Computed values

Compound; Space group; Case; Method; Remark; Isotropic ¹⁷O hyperfine coupling a [MHz]; Axial ¹⁷O hyperfine coupling b (A∥ = a + 2b) [MHz]; Quadrupole coupling eQVzz/h of ¹⁷O [MHz]; Net spin on the atom (in its Voronoi cell) [electrons]
α-quartz SiO2; P3221; C on O's site next to Ga on Si's site, charge 0, spin 1/2, about C1 symmetry, nucleus: O with 1 C at 1.38 Å and 1 Si at 1.64 Å, 1.38 Å from the atom with the most spin; PBEsol on HSE06 geometries; -; -8.58; -23.3; -9.33; 0.137
monoclinic HfO2; P21/c; Cu substitutional on Hf, charge -1, spin 1, about C1 symmetry, nucleus: O with 3 Hf at 2.13 to 2.22 Å and 1 Cu at 2.15 Å, 2.15 Å from the atom with the most spin; DD-PBE0 on HSE06 geometries; the ground state is unsure; -17.3; -8.95; -2.00; 0.105